Calculated properties

amorphous oxide of In and Ga in the atomic ratio 1:1, O atom (bonded to 1 In and 2 Ga; 2.57 Å from the defect) at interstitial H (charge -1; as a hydroxyl; nearest metals Ga at 2.3 Å, Ga at 2.5 Å, In at 2.5 Å, In at 3.2 Å and In at 3.2 Å) | LAK on r2SCAN geometries (remark: such values missed their lab check; a learned potential made the glass; metals trap two of the electrons, and in HSE06 such forms are almost never as stable as charge +1; includes a lasting rearrangement of the glass) | ¹⁷O QCC (C_Q) 4.54 MHz
single-layer CuAlP<sub>2</sub>Se<sub>6</sub> with the CuInP<sub>2</sub>S<sub>6</sub> structure, coherent polarization reversal at fixed lattice | LDA (remark: not checked against measurements) | polarization reversal barrier 1.43 meV per 10-atom cell
cubic gallium arsenide, Te–vacancy defect pair (TeAs–VGa), charge -1, spin 1/2, about Cs symmetry, nucleus: Ga with 4 As at 2.44 to 2.49 Å, 5.95 Å from the atom with the most spin, mean of 2 alike | r2SCAN on HSE06 geometries (remark: sensitive to the k-mesh) | atomic spin population (Voronoi partitioning) 0.018 electrons
a single Ir adatom on Al(111) under 1.5% of biaxial compression | transition-state theory on RPBE (remark: not checked against measurements; the prefactor is assumed, and may be tenfold off) | per-path rate constant for adatom exchange with a surface atom at 25 °C 10000 s⁻¹ | per-path rate constant for adatom exchange with a surface atom at 100 °C 740000 s⁻¹ | per-path rate constant for adatom exchange with a surface atom at 250 °C 1.1e+08 s⁻¹ | per-path rate constant for adatom exchange with a surface atom at 400 °C 1.8e+09 s⁻¹
Si(111):H (one H per top-layer Si), reaction Si-H* + Zr(NMe2)4 → Si-Zr(NMe2)3* + HNMe2 (ligand exchange on a hydrogen-ended surface), cell area 1.15 nm² | RPBE//r2SCAN+rVV10 (remark: not checked against measurements; a lower path may exist) | activation energy from the adsorbed state 0.70 eV | ΔE‡ relative to separated reactants 1.23 eV | activation barrier for the reverse reaction, starting from the adsorbed products 0.06 eV | overall barrier for reaction and desorption, taken as the largest uphill energy difference from any earlier to any later state 1.23 eV
amorphous oxide of In and Ga in the atomic ratio 1:2, Ga atom (bonded to 5 O; 3.18 Å from the defect) at interstitial H (charge -1; as H on metal; nearest metals Ga at 1.6 Å, Ga at 2.0 Å, Ga at 2.9 Å, Ga at 3.0 Å and In at 3.1 Å) | r²SCAN (remark: not checked against measurements; a learned potential made the glass; usually not the lowest form at this charge; without the cell's charged background, about 0.2 eV higher per unit of positive charge; with the core hole its sign may differ) | Ga 1s BE shift (initial state only) vs. mean Ga BE of the defect-free film 0.10 eV | Ga 1s binding energy shift without final-state effects, relative to the same atom in the absence of the defect -0.33 eV
SiC (silicon carbide) [F-43m, cubic], Al_Si at the Si core of the 30° Shockley partial dislocation, Burgers vector 1/6⟨112⟩, line along ⟨110⟩, glide plane (111), core structure: glide set, with its core atoms paired along the line, one defect per 12.3 Å of line | r²SCAN (remark: this method missed its lab check in Si) | E<sub>b</sub> to the dislocation (E<sub>b</sub> > 0 attractive), E<sub>F</sub> − E<sub>VBM</sub> = 0.49 eV 1.46 eV | E<sub>b</sub> to the dislocation (E<sub>b</sub> > 0 attractive), E<sub>F</sub> − E<sub>VBM</sub> = 1.72 eV 0.43 eV
amorphous oxide of Ga and Zn in the atomic ratio 5:1, O atom (bonded to 3 Ga; 3.65 Å from the defect) at interstitial H (charge -1; as H on metal; nearest metals Ga at 1.6 Å, Zn at 1.9 Å, Ga at 3.0 Å, Ga at 3.2 Å and Ga at 3.2 Å) | r²SCAN (remark: not checked against measurements; a learned potential made the glass; usually not the lowest form at this charge; without the cell's charged background, about 0.2 eV higher per unit of positive charge; with the core hole its sign may differ) | O 1s BE shift (initial state only) vs. mean O BE of the defect-free film 0.84 eV | O 1s binding energy shift without final-state effects, relative to the same atom in the absence of the defect -0.05 eV
monoclinic (P21/c) ZrO2 with N on 3.12% of the anion sites and Cl on 3.12% of the anion sites, stress-free, Zr32O60N2Cl2 cell | HSE06 on r2SCAN+rVV10 geometries (remark: not checked against measurements) | total energy relative to the ferroelectric orthorhombic phase (Pca21) -70.2 meV per formula unit
wurtzite AlN [P63mc], Hf on Al's site next to Hf on Al's site, charge +1, spin 1/2, about Cs symmetry, nucleus: Al with 4 N at 1.87 to 1.91 Å, 3.08 Å from the atom with the most spin | HSE06 (remark: the isotropic part lacks core polarization) | ²⁷Al principal hyperfine constant A<sub>ii</sub> (smallest in magnitude) 0.45 MHz | intermediate-magnitude principal component of A(²⁷Al) -11.2 MHz | largest-magnitude principal value of the ²⁷Al hyperfine tensor -11.3 MHz
rutile (titanium dioxide), Os atom occupying a Ti lattice site (OsTi), charge +2, spin 1, about C2h symmetry, nucleus: O with 1 Os at 1.90 Å and 2 Ti at 2.07 Å, 1.9 Å from the atom with the most spin, mean of 2 alike | PBEsol on HSE06 geometries | isotropic ¹⁷O hyperfine constant A<sub>iso</sub> 0.47 MHz | anisotropic ¹⁷O hyperfine coupling constant b (A∥ = a + 2b) -5.12 MHz | oxygen-17 quadrupole coupling constant (QCC) -2.75 MHz | atomic spin population (Voronoi partitioning) 0.063 electrons
Bi_4 adsorbed on the (2×1) O/Mo(110) surface with 0.50 ML O in triply coordinated sites, lowest-energy isomer identified, without surface reaction | GGA-PBEsol (remark: the same calculation in r2SCAN+rVV10 missed its lab check; a larger cell may hold a lower, longer shape; the flat form isn't level) | average adatom–adatom binding energy per atom of the cluster, isolated-adatom reference (positive = attractive) -0.19 eV | dissociation energy for loss of one atom as an isolated adatom -0.69 eV | average binding energy per atom of the supported cluster, free-atom reference (positive = bound) 3.08 eV | E_2 + E_2 − E<sub>N</sub> (adsorbed clusters, N the total number of atoms) -0.70 eV
In-Ga-Zn oxide (amorphous, 10:1:1 metal atomic ratio), In atom (bonded to 5 O; 3.25 Å from the defect) at an O vacancy holding one H (charge -1; as H on metal; the missing O was bonded to 3 In and 1 Zn; nearest metals In at 2.1 Å, In at 2.1 Å, Zn at 2.2 Å, In at 2.6 Å and Zn at 3.7 Å) | r²SCAN (remark: such values missed their lab check, which had only other elements; a learned potential made the glass; it may ionize in a larger cell; metals trap two of the electrons, and in HSE06 such forms are almost never as stable as charge +1; the sign means little, as η is near 1) | ¹¹⁵In nuclear quadrupole coupling constant (C_Q) 188 MHz | η (EFG) 0.98
gaseous 1,4-C6H4F2, name: 1,4-difluorobenzene | G0W0@ωB97X-D3(BJ)//ωB97X-D3(BJ) (remark: not checked against measurements) | vertical ionization energy from occupied level 14 (counted from the HOMO, degenerate levels as one) 20.6 eV | vertical ionization energy from occupied level 15 (counted from the HOMO, degenerate levels as one) 21.1 eV | vertical ionization energy from occupied level 16 (counted from the HOMO, degenerate levels as one) 24.1 eV | vertical ionization energy from occupied level 17 (counted from the HOMO, degenerate levels as one) 24.5 eV | vertical ionization energy from occupied level 18 (counted from the HOMO, degenerate levels as one) 27.3 eV | vertical ionization energy from occupied level 19 (counted from the HOMO, degenerate levels as one) 38.1 eV
bixbyite In2O3 [Ia-3], Mo on In's site next to interstitial F, charge 0, spin 1, on the In site with 6 O at a mean 2.19 Å, about C1 symmetry, nucleus: In with 6 O at 2.17 to 2.22 Å, 3.39 Å from the atom with the most spin | PBEsol on HSE06 geometries (remark: the isotropic part lacks core polarization) | indium-115 isotropic HFC constant 172 MHz | axial component of the ¹¹⁵In hyperfine tensor, (A∥ − a<sub>iso</sub>)/2 1.75 MHz
SiO<sub>2</sub>(101) (α-cristobalite, 4.9 F/nm²), etch step (*O)2SiF2 + CF3(g) → (*O)SiF2(CF3) + *O• (CF3• breaking the Si-O back bond, from the Si side; once the site has reacted with 1 HF), cell area 1.63 nm² | rev-vdW-DF2//r2SCAN+rVV10 (remark: r2SCAN+rVV10 missed its lab check on barriers; a lower path may exist; semilocal DFT tends to lower or remove radicals' barriers) | activation energy from the adsorbed state 2.32 eV | E(TS) − E(separated reactants) 2.16 eV | reverse barrier height 0.11 eV | overall E<sub>a</sub> (max. rise from any state to a later state) 2.32 eV
Hf<sub>0.5</sub>Zr<sub>0.5</sub>O<sub>2</sub>/SiO<sub>2</sub> (IL)/Si(001), Si atom (bonded to 4 O at 1.61 to 1.64 Å; 4.3 Å from the defect's centre; 2.5 Å into the amorphous SiO2 from the Si/SiO2 interface at the channel's lower face) at interstitial H (charge -1; 1.8 Å into the amorphous SiO2 from the SiO2/Hf0.5Zr0.5O2 interface nearest the channel's lower face) in a stack | HSE06 ΔSCF (remark: atoms' shifts narrowly missed their lab check; one small model of the interface; the frozen core made Si's shifts 12% too large in test molecules; includes this model's interface dipole) | Si 2p CLS vs. the average BE inside defect-free Si 2.35 eV
atomic Fe on a single HfS<sub>2</sub> sheet (1T polytype, isolated adatom) | transition-state theory on rev-vdW-DF2 with r2SCAN+rVV10's prefactor (remark: the same calculation in r2SCAN+rVV10 missed its lab check on barriers) | k<sub>hop</sub> per path along the easiest direction (T = 25 °C) 5.2e-09 s⁻¹ | k<sub>hop</sub> per path along the easiest direction (T = 100 °C) 8.9e-05 s⁻¹ | k<sub>hop</sub> per path along the easiest direction (T = 250 °C) 5.9 s⁻¹ | k<sub>hop</sub> per path along the easiest direction (T = 400 °C) 2800 s⁻¹
monoclinic hafnium oxide [P2<sub>1</sub>/c, monoclinic], N–N defect pair (NO–NO), O sites with 4 Hf ligands, mean bond length 2.20 Å, and 4 Hf ligands, mean bond length 2.20 Å, net spin moment 1 μB when the charge is -1 and 0 μB when it is -2, metastable geometry at charge -2 | HISS (remark: one charge is never the lowest (negative U); the pair isn't bound at some charges; such values missed their lab check) | Franck–Condon relaxation energy in charge state -1 after a vertical transition from charge state -2 1.12 eV | mean number of phonons emitted (Huang–Rhys factor) on relaxing in charge state -1 from the charge -2 geometry 33 | effective vibrational energy ħΩ of the charge -1 state along the -1/-2 configuration coordinate 28 meV | Franck–Condon relaxation energy in charge state -2 after a vertical transition from charge state -1 1.27 eV | mean number of phonons emitted (Huang–Rhys factor) on relaxing in charge state -2 from the charge -1 geometry 35 | effective vibrational energy ħΩ of the charge -2 state along the -1/-2 configuration coordinate 32 meV
reaction RuCp2* + H* → Ru(Cp)* + CpH* on Ru(10-15) precovered with 11.8 H per nm², supercell area of 1.69 nm² | harmonic transition-state theory on RPBE//rev-vdW-DF2 (remark: an adsorbate's ring lies on the surface, and has nearly left its metal; the barrier may be far too high, as the path may not begin at the reactant's lowest pose; the barrier may be too low, as DFT didn't follow the whole path; DFT didn't follow the whole path; may be too fast, as any rise to the separated fragments isn't counted) | base-10 logarithm of the per-site forward rate constant in s⁻¹ at 200 °C and unit coverages -4.6 | base-10 logarithm of the per-site forward rate constant in s⁻¹ at 300 °C and unit coverages -1.3 | base-10 logarithm of the per-site forward rate constant in s⁻¹ at 400 °C and unit coverages 1.0
reaction in water in which H<sub>2</sub>SO<sub>5</sub> oxidizes the Si–C bond of Si(OSiH<sub>3</sub>)<sub>2</sub>(OH)-CH<sub>3</sub> (a molecular model of an organosilicate low-k material), 1 mol dm⁻³ preassociated etchant, 3 further water molecules treated explicitly, oxidation in more than one elementary step | ωB97M-V/SMD//B3LYP-D4 (remark: this method missed its lab check; probably too high, as this functional overestimates saddles with a long O-O bond) | electronic energy of the second transition state relative to the separated reactants (C-O forms, Si-C breaks, O-O breaks and 2 H transfers) 105.1 kJ/mol
Cl in-diffusion at Si-terminated tetragonal MoSi<sub>2</sub>(112), 1.2 Cl/nm², most stable site at depth ≤ 2.15 Å → most stable site at 2.15–4.3 Å depth | BEEF-vdW on rescaled rev-vdW-DF2 geometries (remark: not checked against measurements; a host atom moved far off its site; metastable, as a structure with a displaced host atom lies over 1 eV lower; the saddle leads to a state with a displaced host atom; not the effective barrier, as the route passes a lower minimum that would trap the atom) | energy of the saddle point relative to the starting site, without zero-point energy 1.11 eV
OsAl [Pm-3m], Y migration by the vacancy mechanism, on Os's site, paired with a vacancy of Os | RPBE on r2SCAN geometries (remark: not checked against measurements) | impurity–vacancy binding energy (positive if attractive) 0.19 eV
Ta<sub>2</sub>C (tantalum hemicarbide) [P-3m1, trigonal], Rh impurity, element-rich limits at μ<sub>i</sub> = μ<sub>i</sub>(pure element) or where a vacancy formation energy reaches zero, other compounds neglected | PBEsol on r2SCAN geometries (remark: the same calculation in r2SCAN missed its lab check) | equilibrium E<sub>a</sub> for Ta-vacancy-assisted diffusion from the ground-state site, Ta-rich 8.36 eV | equilibrium activation energy Q for diffusion via Ta vacancies in the C-rich limit, measured from its lowest-energy site 7.36 eV